Calculated properties

C11b Ti2Pd by DFT-PBEsol → D(E) averaged from about 0.4 eV below to about 0.4 eV above E_F 0.757 states/eV per atom
YSnSbO6 (P-31m) by DFT-PBEsol → volume per atom 13 Å3/atom
Rb, (001) film, about 11 Å thick, with Cs for the outermost Rb by DFT-PBEsol → mean distance to the closest neighbouring atom 4.954 angstrom, separation of the outermost nuclei along the surface normal 8.875 angstrom, distance from a substituted site to the nearest host atom in the film 5.090 angstrom
RbBaHgBi (F-43m), (110) surface, 8.9 Å film by DFT-PBEsol → ionization potential (IP) 3.0 eV